First-principles data

The adsorbed product of the step SiH3(NiPr2) → SiH3* + NiPr2* on bare Co(0001) surface (coverage 1.19 per nm²) was studied in r2SCAN on r2SCAN+rVV10 geometries (remark: the product may have lower forms), where its work function with the adsorbate equals 3.82 eV.